Calculations on the NbB(001)/Dy2O3(110) interface with r2SCAN+rVV10 (remark: this method failed a lab check: work of separation) yield a separation work of 1.73 J/m^2.

With r2SCAN+rVV10, we obtain for the Pb(100)/CoPt(001) interface a separation work of 2.50 J/m^2, a shortest interatomic distance across the interface of 2.67 Å and a contact potential difference Φ(Pb) − Φ(CoPt) of -1.33 eV.